According to HSE06-D3(BJ)//r2SCAN+rVV10, the etch step (*N)2SiF2 + HF(g) + HF(g) → (*N)SiF3 + *NH + HF(g) (HF breaking the Si-N back bond, with a second HF as the proton's relay; once the site has reacted with 1 HF) on (10-10) face of beta-Si<sub>3</sub>N<sub>4</sub> carrying 4.5 NH<sub>2</sub> and 4.5 NH groups per square nanometer (lateral cell size: 1.32 nm²) (remark: not checked against measurements; other bonds change too) has a reaction energy E<sub>rxn</sub> (separated reactants to separated products, best of the sites sampled) of -1.18 eV.
According to r2SCAN+rVV10//rev-vdW-DF2, the reaction Al(CH3)* → Al* + CH3* on Al/Rh-terminated RhAl(110) precovered with 5.9 Al(CH3) per nm² (periodic surface cell of 1.01 square nanometres) (remark: this method puts whole depositions too far uphill; the layer rearranges into a higher form than its reference, and a lower one may exist) has an energy of reaction with all species adsorbed separately of 1.91 eV.
At the PBE0-D3(BJ) on r2SCAN+rVV10 geometries level, the reaction Al-O + H2O → Al-OH + H-O of one molecule with one Al-O bond in vitreous LaAlO<sub>3</sub> (at a representative 1.75 Å Al–O bond, attacked Al coordinated by 4 O, leaving O by 2 Al and 2 La at 85°, 121° and 126° to the bond) (remark: the same calculation in r2SCAN+rVV10 missed its lab check on reaction energies; a learned potential made the glass; other bonds change too; the search is unsure in glasses with a metal) shows an overall reaction energy from the free gas molecule and guest-free glass to the product (negative if downhill) of 0.26 eV.
According to rev-vdW-DF2, the reaction Ti(N(CH3)2)3(Cp)* → Ti(N(CH3)2)2(Cp)* + N(CH3)2* on Si-terminated TiSi(210) (axes b < c < a) (remark: this method puts whole depositions too far uphill) has an energy of reaction with all species adsorbed separately of -1.47 eV.